Simulation summary

When interstitial Cu at the Ga core of the 90° Shockley partial in GaSb in F-43m (Burgers vector 1/6⟨112⟩, line along ⟨110⟩, glide plane (111), core structure: glide set, with the double-period reconstruction, one defect per 17.3 Å of line) is calculated with HSE06 on r2SCAN geometries (remark: not checked against measurements; an electronic state is unsure), the ground-state charge of the core-segregated defect with E$_{F}$ at the middle of the band gap is 1 e, the most stable charge state in the bulk with the Fermi level at mid-gap is 1 e and the bulk defect level (+1/-1) above E$_{v}$ is 0.69 eV.